- Hg2Co2OF6 [I41/amd]: DFT (r2SCAN) maximum local spin moment 2.800 μB
- PbFe2O4 [Ama2]: DFT (PBE) (remark: not the ground state) maximum local spin moment 3.948 μB
- AgMnTlO3 [Pnma]: DFT (r2SCAN) maximum local spin moment 2.940 μB
- Rb3KMn2O6 [P63/mcm]: PBE+U maximum local spin moment 3.600 μB